Simulation summary

* amorphous SiO2 with 4.1 OH per nm², C atom (in C9H24HfN3; bonded to 2 H, N and C; one of 3 alike) of the adsorbed product of the step O-H* + Hf(NEtMe)4 → O-Hf(NEtMe)3* + HNEtMe, coverage 0.69 per nm²: r2SCAN+rVV10 (remark: one small patch, and a learned potential made the glass; the surface is metastable, as it has a lower form; the product may have lower forms) C-H bond distance 1.10 angstrom, C-N bond distance 1.46 angstrom, d_C-C 1.52 angstrom, height h above the top non-H atom of the adsorbate-free slab 2.4 angstrom